formula & symmetry & case & functional & remark & surface energy [J/m^2] \\
\hline
W2Co3Pt4 & C2/m & (110) surface, 10.3 Å film & r2SCAN & doubtful: it includes the strain energy of another functional's geometry & 2.83 \\
BiTi4N2S & P-6m2 & (11-20)-oriented surface, 4.8-Å-thick slab & WC & doubtful: it includes the strain energy of another functional's geometry & 1.69 \\
Ca-Tl compound CaTl3 & Pm-3m & (311)-oriented surface, 8.6-Å-thick slab & mBEEF & doubtful: it includes the strain energy of another functional's geometry & 0.44 \\
Pd-Ag compound Pd5Ag3 & Fmmm & (110)-oriented surface, 11.4-Å-thick slab & PBEsol & - & 1.40 \\
Ba2In2Bi2P & C2/m & (010) surface, 6.5 Å film & r2SCAN & - & 0.58 \\
Fe2Rh6B & Fm-3m & (111) surface, 13.4 Å film & PET-OMat-S (machine-learned potential) & - & 1.95 \\
BaCuGa2 & Cmcm & (001) surface, 3.5 Å film & r2SCAN & - & 0.98 \\
B5N4P & I-4 & (100)-oriented surface, 6.0-Å-thick slab & PBEsol & - & 2.92 \\
Co-Ni-Ga compound Co2NiGa3 & P-3m1 & (10-10)-oriented surface, 10.5-Å-thick slab & r2SCAN & doubtful & 1.77 \\
NaAsS2 & C2/c & (001)-oriented surface, 13.7-Å-thick slab & r2SCAN & - & 0.16 \\
gold copper gallium oxide (AuCuGa2O4) & P-6m2 & (11-20)-oriented surface, 6.0-Å-thick slab & HISS+SOC & doubtful: it includes the strain energy of another functional's geometry & 0.93 \\
cesium mercury gallium selenide (CsHg2GaSe4) & I222 & (001)-oriented surface, 9.1-Å-thick slab & LDA & doubtful: it includes the strain energy of another functional's geometry & 0.20 \\
WCo2Ni & I-4m2 & (100) surface, 5.3 Å film & r2SCAN & doubtful & 2.99 \\
Rh-Co compound RhCo8 & I4/mmm & (100)-oriented surface, 14.9-Å-thick slab & HSE06 & doubtful: it includes the strain energy of another functional's geometry & 2.12 \\
Nb3Al2 & P4/mbm & (100) surface, 10.4 Å film & r²SCAN+SOC & doubtful: it includes the strain energy of another functional's geometry & 2.64 \\
Sr-Ca-Zn compound SrCa2Zn3 & P4/mmm & (110)-oriented surface, 5.2-Å-thick slab & PBEsol & - & 0.66 \\
mercury zinc telluride (HgZn4Te5) & Imm2 & (010)-oriented surface, 10.9-Å-thick slab & r²SCAN+rVV10 & - & 0.43 \\
Ca-Ga-Al compound Ca4Ga2Al & R-3m & (10-11)-oriented surface, 13.1-Å-thick slab & HSE06 & doubtful: it includes the strain energy of another functional's geometry & 0.86 \\
Y-Cu-Ga compound YCu2Ga2 & P4/nmm & (100)-oriented surface, 6.1-Å-thick slab & PET-OMat-S (machine-learned potential) & - & 1.24 \\
TaZn3 & P63/mmc & (10-11) surface, 9.4 Å film & BEEF-vdW & doubtful: it includes the strain energy of another functional's geometry & 2.02 \\
Mo-Ni-Cu compound MoNiCu2 & P4mm & (110)-oriented surface, 9.1-Å-thick slab & PBEsol & - & 2.46 \\
zinc metasilicate & R3m & (11-20)-oriented surface, 9.4-Å-thick slab & rigid-ion Morse (force field) & - & 0.34 \\
Sr-Mg-Sn compound SrMgSn & Pnma & (010)-oriented surface, 4.9-Å-thick slab & PET-OMAD-S (machine-learned potential) & - & 0.72 \\
magnesium hafnium tantalum nitride (Mg3Hf2TaN6) & C2/m & (100)-oriented surface, 13.3-Å-thick slab & PBEsol & - & 1.33 \\